DFT results

DSH gives SbSe$_{2}$ in #12 a theoretical electronic band gap of 1.15 eV. r2SCAN meta-GGA predicts that the (110) surface of Sc$_{4}$AgCu in #123 (6.9 Å film) has a ⟨d$_{NN}$⟩ of 2.766 Å, a film thickness (nucleus to nucleus) of 4.520 Å and a minimum interatomic distance of 2.677 Å. HSE06 hybrid DFT gives a neutral Zn vacancy in CuZnF5 in C2/c (28-atom cell, from the pure elements) (remark: not the ground state; doubtful: it includes the strain energy of another functional's geometry) a formation energy E$_{f}$ of 10.47 eV. DFT (PBEsol) predicts that the (100) surface of IrF4 in Fdd2 (11.7 Å film) has an E$_{vac}$ − E$_{VBM}$ of 7.27 eV. HISS gives the (100) surface of TaNi$_{4}$Ga in #12 (8.5 Å film) (remark: doubtful: it includes the strain energy of another functional's geometry) a surface energy per unit area of 2.06 J m⁻². r2SCAN meta-GGA gives NbW$_{2}$Cu$_{2}$Al$_{4}$ in #12 a calculated density of 8.796 g cm⁻³, a ⟨d$_{NN}$⟩ of 2.517 Å, a length of lattice vector a of 9.283 Å, a b-axis lattice constant of 4.290 Å, a c of 7.862 Å and a conventional unit cell angle β of 123.0 °. SG4 predicts that the (110) surface of NiAlGe in #216 (3.9 Å film) (remark: doubtful: it includes the strain energy of another functional's geometry) has a surface energy per unit area of 1.55 J m⁻². SOGGA predicts that N$_\text{C}$ in lanthanum platinum borocarbide in #139 (1 in 5) has an electronic density of states near the Fermi level (within about 0.4 eV) of 0.370 states/eV per atom. PBEsol+D3 gives Hg$_\text{In}$ in Mg$_{2}$InPN$_{4}$ in #31 (1 in 8) (remark: doubtful: it includes the strain energy of another functional's geometry) a ΔE$_{sub}$ of 2.81 eV. DFT (PBEsol) predicts that Nb$_{2}$CuSi$_{2}$ in #71 has a Debye temperature Θ$_{D}$ from the average sound velocity of 537.9 K. r2SCAN meta-GGA gives the (001) surface of KMnF3 in P21/m (8.8 Å film) (remark: not the ground state) a net magnetization of 1.00 Bohr magnetons per atom. HSEsol gives the (100) surface of BiInO3 in Pna21 (6.0 Å film) an electron affinity (EA) of 3.25 eV. DFT (PBEsol) predicts that Y$_{2}$Pt$_{3}$AgGe$_{4}$ in #115 has an electronic density of states near the Fermi level (within about 0.4 eV) of 0.419 states/eV per atom. DFT-LDA gives beta-trisilicon tetranitride a theoretical largest energy gap near the Fermi level of 4.186 eV and a theoretical energy separation between the highest filled and lowest empty states of 4.186 eV. In experiments on Si3N4 (amorphous), the band gap is 5.0 eV (stoichiometric). optB86b-vdW predicts that CaGa$_{4}$O$_{7}$ in #15 (remark: doubtful: it includes the strain energy of another functional's geometry) has a formation energy per atom of -2.26 eV per atom. r2SCAN meta-GGA gives In$_\text{Ge}$ in germanium(IV) selenide in #122 (1 in 16) a length of lattice vector a of 5.918 Å, a c of 9.653 Å, an average bond length at the dopant site (4 nearest neighbors) of 2.589 Å and a relative change in mean atomic volume of -0.121 %. HSE06 hybrid DFT gives neutral Pb$_\text{i}$ in Ba$_{3}$Ti$_{2}$PbO$_{9}$ in #164 (30-atom cell, from the pure elements) (remark: doubtful: it includes the strain energy of another functional's geometry) a formation energy E$_{f}$ of 6.18 eV. DFT (PBEsol) gives the (110) surface of Sc$_{5}$IrIn$_{4}$ in #123 (6.7 Å film) a ⟨d$_{NN}$⟩ of 2.966 Å, a film thickness (nucleus to nucleus) of 4.667 Å and a minimum interatomic distance of 2.598 Å. SevenNet-0 (machine-learned potential) predicts that Nb$_\text{Fe}$ in B2 iron monoaluminide (1 in 16) has a ΔE$_{sub}$ of 0.67 eV. HSE06 hybrid DFT gives hexagonal InTi4SiC2 (11-20) in P-6m2 (slab thickness = 6.1 Å) an electronic density of states near the Fermi level (within about 0.2 eV) of 0.405 states/eV per atom. HSE06 hybrid DFT predicts that Zn$_{3}$STe$_{2}$ in #21 has a theoretical largest energy gap near the Fermi level of 1.199 eV and a theoretical energy separation between the highest filled and lowest empty states of 1.199 eV. DFT-LDA gives MgSc$_{3}$Au$_{2}$ in #123 an electronic density of states near the Fermi level (within about 0.4 eV) of 0.979 states/eV per atom. PBEsol+U predicts that Ni substituting for Li in LiNbO2 in P63/mmc (1 in 8) has a theoretical largest energy gap near the Fermi level of 1.280 eV and a theoretical energy separation between the highest filled and lowest empty states of 0.000 eV. DFT (PBEsol) predicts that B2 OsAl has an atomic volume of 13.4 Å³/atom. rVV10 predicts that Ta$_{5}$CdSe$_{12}$ in #8 (middle pair) (remark: doubtful: the cells may differ in a second way, such as a distortion that only some of them made, so their differences needn't come from the stated change) has an E$_{int}$ of the pair (< 0 for attraction) of -0.359 eV. HSE06 hybrid DFT gives the (110) surface of Co5CuGa4 in P4/mmm (8.0 Å film) (remark: doubtful) an E$_{vac}$ − E$_{F}$ of 4.29 eV. r2SCAN meta-GGA predicts that CuAu11Si2 in Immm (middle pair) has a shortest Cu···Cu pair distance d$_{min}$ of 4.162 Å. HSE06 hybrid DFT gives the (100) surface of AgInS2 in Pna21 (14.0 Å film) an electron affinity (EA) of 4.58 eV. r2SCAN meta-GGA predicts that the (110) surface of RuPt$_{5}$ in #123 (7.7 Å film) has a ⟨d$_{NN}$⟩ of 2.651 Å, a film thickness (nucleus to nucleus) of 5.749 Å and a minimum interatomic distance of 2.542 Å. PET-OMat-S (machine-learned potential) predicts that the (110) surface of Ag$_{3}$Al$_{5}$ in #123 (6.1 Å film) has a surface energy per unit area of 0.89 J m⁻². r2SCAN meta-GGA predicts that the (110) surface of B$_{2}$NP in #26 (10.0 Å film) has an electron affinity (EA) of 4.07 eV. HSE06 hybrid DFT gives ZnAl$_{2}$SeTe$_{3}$ in #1 an atomic volume of 29.3 Å³/atom.